1. tetragonal Pd2SrY (space group P4/mmm): r²SCAN field gradient Vzz (Sr) -3.39 ×10²¹ V/m², field gradient's asymmetry (Sr) 0.00, quadrupole coupling size (Sr) 25.0 MHz, highest NQR line (Sr) 4.17 MHz, field gradient Vzz (Y) 4.21 ×10²¹ V/m², field gradient's asymmetry (Y) 0.00
2. monoclinic C10H8F6N8O (space group Cc): r²SCAN+rVV10 field gradient Vzz (O) -14.2 ×10²¹ V/m², field gradient's asymmetry (O) 0.38, quadrupole coupling size (O) 8.81 MHz, highest NQR line (O) 2.57 MHz
3. SrSn2GeBr8 (space group P2/m): r²SCAN+rVV10 field gradient Vzz (Sr) -2.12 ×10²¹ V/m², field gradient's asymmetry (Sr) 0.85, quadrupole coupling size (Sr) 15.7 MHz, highest NQR line (Sr) 2.45 MHz, field gradient Vzz (Sn) -1.43 ×10²¹ V/m², field gradient's asymmetry (Sn) 0.36
4. monoclinic F8H2Na2Pt (space group C2/m): r²SCAN field gradient Vzz (Na) -0.45 ×10²¹ V/m², field gradient's asymmetry (Na) 0.49, quadrupole coupling size (Na) 1.13 MHz, highest NQR line (Na) 0.587 MHz, field gradient Vzz (H) 3.39 ×10²¹ V/m², field gradient's asymmetry (H) 0.00
5. EuMg5Bi2Sb2 (space group P-3m1): r²SCAN+rVV10 field gradient Vzz (Eu) -0.13 ×10²¹ V/m², field gradient's asymmetry (Eu) 0.00, quadrupole coupling size (Eu) 2.75 MHz, highest NQR line (Eu) 0.824 MHz, field gradient Vzz (Bi) 9.30 ×10²¹ V/m², field gradient's asymmetry (Bi) 0.00
6. monoclinic PtS2TeY4 (space group P2/m): r²SCAN field gradient Vzz (Te) 5.40 ×10²¹ V/m², field gradient's asymmetry (Te) 0.21
7. TaNbZn4 (space group F-43m): r²SCAN field gradient Vzz (Ta) 0.00 ×10²¹ V/m², field gradient Vzz (Nb) 0.00 ×10²¹ V/m², field gradient Vzz (Zn) 4.87 ×10²¹ V/m², field gradient's asymmetry (Zn) 0.00, quadrupole coupling size (Zn) 14.4 MHz, highest NQR line (Zn) 4.31 MHz
8. tetragonal AlRu3Si2 (space group P4/mmm): r²SCAN field gradient Vzz (Al) 0.58 ×10²¹ V/m², field gradient's asymmetry (Al) 0.00, quadrupole coupling size (Al) 2.07 MHz, highest NQR line (Al) 0.621 MHz, field gradient Vzz (Si) -0.28 ×10²¹ V/m², field gradient's asymmetry (Si) 0.00